With r2SCAN, we obtain for cubic La₅Fe₃Al₂ (I2₁3) an EFG Vzz (Fe) of 7.50 ×10²¹ V/m², an asymmetry parameter of the electric field gradient at Fe of 0.42, an EFG Vzz (Al) of 1.86 ×10²¹ V/m², an asymmetry parameter of the electric field gradient at Al of 0.25, a modulus of the aluminum nuclear quadrupole coupling e²Qq/h of 6.61 MHz and a highest pure quadrupole resonance frequency of aluminum of 1.96 MHz.
With r2SCAN+U, we obtain for CoSbO4 (Cmmm) an EFG Vzz (Co) of 1.07 ×10²¹ V/m², an asymmetry parameter of the electric field gradient at Co of 0.63, a modulus of the cobalt nuclear quadrupole coupling e²Qq/h of 10.9 MHz, a highest pure quadrupole resonance frequency of cobalt of 2.24 MHz, an EFG Vzz (Sb) of -9.76 ×10²¹ V/m² and an asymmetry parameter of the electric field gradient at Sb of 0.86.
With r2SCAN+U+rVV10, we obtain for monoclinic CsZnTiCl₆ (C2) an EFG Vzz (Cs) of -7.89 ×10²¹ V/m², an asymmetry parameter of the electric field gradient at Cs of 0.02, a modulus of the cesium nuclear quadrupole coupling e²Qq/h of 0.654 MHz, a highest pure quadrupole resonance frequency of cesium of 0.140 MHz, an EFG Vzz (Zn) of -0.44 ×10²¹ V/m² and an asymmetry parameter of the electric field gradient at Zn of 0.94.
With r2SCAN, we obtain for RhBiAs (P21/c) an EFG Vzz (Rh) of -3.91 ×10²¹ V/m², an asymmetry parameter of the electric field gradient at Rh of 0.85, an EFG Vzz (Bi) of -24.5 ×10²¹ V/m², an asymmetry parameter of the electric field gradient at Bi of 0.94, a modulus of the bismuth nuclear quadrupole coupling e²Qq/h of 250 MHz and a highest pure quadrupole resonance frequency of bismuth of 38.4 MHz.
Calculations on Y6PtGe2Se3 (C2/m) with r2SCAN+rVV10 yield an EFG Vzz (Ge) of 2.04 ×10²¹ V/m², an asymmetry parameter of the electric field gradient at Ge of 0.31, a modulus of the germanium nuclear quadrupole coupling e²Qq/h of 9.67 MHz and a highest pure quadrupole resonance frequency of germanium of 1.60 MHz.
With r2SCAN+rVV10, we obtain for monoclinic CrNbS₅ (P2₁/m) an EFG Vzz (Cr) of 1.53 ×10²¹ V/m², an asymmetry parameter of the electric field gradient at Cr of 0.26, a modulus of the chromium nuclear quadrupole coupling e²Qq/h of 5.54 MHz, a highest pure quadrupole resonance frequency of chromium of 2.80 MHz, an EFG Vzz (Nb) of 3.05 ×10²¹ V/m² and an asymmetry parameter of the electric field gradient at Nb of 0.28.
With r2SCAN, we obtain for tetragonal BaRhGa₆ (P4/mmm) an EFG Vzz (Ba) of 3.78 ×10²¹ V/m², an asymmetry parameter of the electric field gradient at Ba of 0.00, a modulus of the barium nuclear quadrupole coupling e²Qq/h of 21.6 MHz, a highest pure quadrupole resonance frequency of barium of 10.8 MHz, an EFG Vzz (Rh) of -0.15 ×10²¹ V/m² and an asymmetry parameter of the electric field gradient at Rh of 0.00.
With r2SCAN, we obtain for orthorhombic Ag₃VS₄ (Pmn2₁) an EFG Vzz (V) of -0.28 ×10²¹ V/m², an asymmetry parameter of the electric field gradient at V of 0.87, a modulus of the vanadium nuclear quadrupole coupling e²Qq/h of 0.352 MHz and a highest pure quadrupole resonance frequency of vanadium of 0.069 MHz.
With r2SCAN, we obtain for Pt6AlGe (P4/mmm) an EFG Vzz (Al) of -0.15 ×10²¹ V/m², an asymmetry parameter of the electric field gradient at Al of 0.00, a modulus of the aluminum nuclear quadrupole coupling e²Qq/h of 0.516 MHz, a highest pure quadrupole resonance frequency of aluminum of 0.155 MHz, an EFG Vzz (Ge) of 0.87 ×10²¹ V/m² and an asymmetry parameter of the electric field gradient at Ge of 0.00.
Calculations on orthorhombic NiPaSn₂S₅ (Cmc2₁) with r2SCAN+rVV10 yield an EFG Vzz (Ni) of 13.8 ×10²¹ V/m², an asymmetry parameter of the electric field gradient at Ni of 0.60, a modulus of the nickel nuclear quadrupole coupling e²Qq/h of 54.0 MHz and a highest pure quadrupole resonance frequency of nickel of 28.6 MHz.
With r2SCAN+rVV10, we obtain for triclinic C₂₁H₁₄FIO₂S (P1̄) an EFG Vzz (S) of -20.0 ×10²¹ V/m², an asymmetry parameter of the electric field gradient at S of 0.19, a modulus of the sulfur nuclear quadrupole coupling e²Qq/h of 33.6 MHz, a highest pure quadrupole resonance frequency of sulfur of 16.9 MHz, an EFG Vzz (I) of 106 ×10²¹ V/m² and an asymmetry parameter of the electric field gradient at I of 0.04.
With r2SCAN, we obtain for tetragonal Zr₄TaAl₃ (I4/mcm) an EFG Vzz (Zr) of 3.86 ×10²¹ V/m², an asymmetry parameter of the electric field gradient at Zr of 0.58, a modulus of the zirconium nuclear quadrupole coupling e²Qq/h of 16.4 MHz, a highest pure quadrupole resonance frequency of zirconium of 4.66 MHz, an EFG Vzz (Ta) of 14.3 ×10²¹ V/m² and an asymmetry parameter of the electric field gradient at Ta of 0.00.
Calculations on tetragonal ZrNbGe (P4/nmm) with r2SCAN yield an EFG Vzz (Zr) of -5.78 ×10²¹ V/m², an asymmetry parameter of the electric field gradient at Zr of 0.00, a modulus of the zirconium nuclear quadrupole coupling e²Qq/h of 24.6 MHz, a highest pure quadrupole resonance frequency of zirconium of 7.38 MHz, an EFG Vzz (Nb) of -0.26 ×10²¹ V/m² and an asymmetry parameter of the electric field gradient at Nb of 0.00.
With r2SCAN, we obtain for tetragonal ScPd₅Al (P4/mmm) an EFG Vzz (Sc) of -0.66 ×10²¹ V/m², an asymmetry parameter of the electric field gradient at Sc of 0.00, a modulus of the scandium nuclear quadrupole coupling e²Qq/h of 3.50 MHz, a highest pure quadrupole resonance frequency of scandium of 0.751 MHz, an EFG Vzz (Al) of -0.56 ×10²¹ V/m² and an asymmetry parameter of the electric field gradient at Al of 0.00.
Calculations on monoclinic Na₂CrMoO₄ (P2/m) with r2SCAN+U yield an EFG Vzz (Cr) of 0.75 ×10²¹ V/m², an asymmetry parameter of the electric field gradient at Cr of 0.22, a modulus of the chromium nuclear quadrupole coupling e²Qq/h of 2.71 MHz, a highest pure quadrupole resonance frequency of chromium of 1.36 MHz, an EFG Vzz (Mo) of -3.49 ×10²¹ V/m² and an asymmetry parameter of the electric field gradient at Mo of 0.80.
Calculations on orthorhombic NaLi₃Si₆ (Pnma) with r2SCAN yield an EFG Vzz (Na) of 0.64 ×10²¹ V/m², an asymmetry parameter of the electric field gradient at Na of 0.15, a modulus of the sodium nuclear quadrupole coupling e²Qq/h of 1.62 MHz and a highest pure quadrupole resonance frequency of sodium of 0.811 MHz.